First-principles data

| crystal | space group | system | expt. | method | remark | result |
|---|---|---|---|---|---|---|
| NbWMo2 | No. 65 | (010) face, 6.7 Å film | - | DFT (PBEsol) | - | work function 4.80 eV |
| Ti3Co3SiGe2 | No. 174 | - | - | PET-OMat-S (machine-learned potential) | - | transverse sound velocity vt of the polycrystalline aggregate 3.449 km/s; Debye temperature ΘD from the average sound velocity 481.0 K |
| WRu | No. 166 | (11-20) face, 8.3 Å film | - | DFT (PBEsol) | - | electronic DOS in a window of about ±0.2 eV centered on the Fermi energy 0.941 states/eV per atom |
| Ba3ZrSn2O9 | P4/mmm | neutral Zr-on-Ba antisite (site 1 of 2), 30-atom cell, from the pure elements | - | PET-OMat-S (machine-learned potential) | - | defect formation energy 1.47 eV |
| GeSi3 | No. 156 | (11-20) face, 3.9 Å film, hydrogen-capped | - | hybrid DFT (HSE06) | - | ionization potential (IP) 6.06 eV |
| AuCuO | No. 67 | neutral interstitial Cu, 24-atom cell, from the pure elements | - | TPSS | doubtful: it includes the strain energy of another functional's geometry | defect formation energy 1.25 eV |
| ZrTi2N3 | No. 164 | (10-10) face, 8.0 Å film | - | WC | doubtful: it includes the strain energy of another functional's geometry | specific surface energy 2.85 J m⁻² |
| In2GaAlSb4 | No. 25 | neutral In monovacancy, 32-atom cell | - | hybrid DFT (HSE06) | - | cell spin magnetic moment 1 Bohr magnetons; maximum spin magnetic moment on a single atom 0.161 Bohr magnetons |
| lanthanum yttrium oxide | No. 12 | - | - | DFT (PBE) | - | calculated bandgap energy 3.92 eV |
| SnSi5C6 | No. 156 | substitutional In impurity at the Si site (site 5 of 5), 1 in 15 | - | GFN1-xTB (tight binding) | - | calculated largest spacing between adjacent energy levels near the Fermi level 2.058 eV; calculated energy separation between the highest filled and lowest empty states 0.000 eV |
| Cu2ScGaO4 | No. 164 | substitutional Sn impurity at the Sc site, 1 in 4 | - | PET-OMat-S (machine-learned potential) | - | energy of substitution 6.28 eV |
| In2Al2As3Sb | Amm2 | - | - | PET-OMAD-S (machine-learned potential) | - | formation energy from the elements -0.23 eV/atom |
| Si2CGe | No. 160 | - | - | DFT (PBE) | - | mean atomic volume 15.3 Å³/atom |
| Co3Al4 | No. 8 | (010) face, 5.4 Å film | - | EAM (force field) | - | specific surface energy 1.50 J m⁻² |
| wurtzite cadmium(II) sulfide | - | - | band gap = 2.42 eV (bulk) | HSE06@PBE | - | calculated Eg (direct) 2.045 eV |
| MgZnO2 | No. 65 | (100) face, 15.5 Å film | - | PBE+D3(BJ) | doubtful: it includes the strain energy of another functional's geometry | specific surface energy 3.05 J m⁻² |